Computed values

According to rev-vdW-DF2, a sheet of CrBr3 (R-3) (2 monolayers) has an ionization energy of 6.33 eV.
According to HSE06, a sheet of GeSSe (P3m1) (4 layers) (remark: doubtful: the step to a band edge, which was taken from another method's bands, may not hold here) has an ionization energy of 6.44 eV.
According to PBE+D3(BJ), the (100) surface of GaAl4Sb5 (Imm2) (4.3 Å film) has an ionization energy of 4.92 eV.
According to LAK, ordered ZnS0.6Se0.2Te0.2(100) (Imm2) (7.9-Å-thick slab) has an ionization energy of 5.31 eV.
At the HSE06 level, a sheet of TeCrO6 (Pm) (2 monolayers) (remark: doubtful) shows an ionization energy of 8.22 eV.
At the r2SCAN+D3(BJ) level, a sheet of GaTlSeTe (R3m) (2 monolayers) (remark: doubtful) shows an ionization energy of 4.22 eV.
At the PBE+D3(BJ) level, a sheet of AsSbCl3I3 (P3) (2 layers) (remark: doubtful) shows an ionization energy of 6.77 eV.
At the HSEsol level, ordered HgS0.5Se0.5(11-20) (P3m1) (8.5-Å-thick slab) shows an ionization energy of 6.16 eV.